DFT (r2SCAN) gives an O atom (bonded to 1 In, 1 Ga and 2 Zn; 2.50 Å from the defect) at an O vacancy holding one H (charge +1; as H on metal; the missing O was bonded to 2 Ga and 1 Zn; nearest metals Ga at 1.7 Å, Zn at 1.8 Å, Ga at 2.1 Å, Zn at 3.6 Å and In at 3.6 Å) in amorphous InGaZnO4 (cooled at 3 K/ps) (remark: such values missed their lab check; a learned potential made the glass; includes a lasting rearrangement of the glass) a ¹⁷O quadrupolar coupling constant C_Q of -3.65 MHz and an asymmetry parameter of the nuclear quadrupole interaction of 0.52.